## interstitial H near the interface of amorphous Al2O3 on amorphous Si3N4, 4.6 Å into the amorphous Al2O3 from interface 1, bonded to 1 O at charge +1, bonded to 1 Al at charge -1
HISS results
remark: one site in one model; a metastable level in HSE06; the H stays a proton, with its electrons on the stack's own atoms; the same calculation in HSE06 missed its lab check
defect level (0/-1) above EV of a-Si3N4: 0.18 eV

## O vacancy near the interface of SiO2 on Si3N4 (model 2), z = 5.4 Å into a-SiO2 (z = 0 at interface 1), bonding neighbors: 2 Si
TASK results
remark: one site in one model; one charge is only metastable; the carrier is trapped on other atoms nearby; its rebonding leaves an atom further out short of a bond; the same calculation in HSE06 missed its lab check
defect level (+1/0) above EV of a-Si3N4: -1.11 eV